First-principles data

Task: estimate the r2SCAN+rVV10 result for an isolated Zn adatom on Nb(110).
Answer: distance to the nearest Nb atom (at the easiest hop's saddle) 2.64 Å, height above the clean surface's outermost atom (at the easiest hop's saddle) 2.11 Å, Bader charge (at the easiest hop's saddle) -0.23 e and magnitude of its Hirshfeld spin moment (at the easiest hop's saddle) 0.00 μB